orthorhombic MnNiSn intermetallic (Cmcm) | PET-OMat-S (machine-learned potential) | formation energy -0.11 eV/atom
orthorhombic lead hafnium sulfide Pb2HfS4 (Pbam) | GGA-PBEsol | formation energy -0.98 eV/atom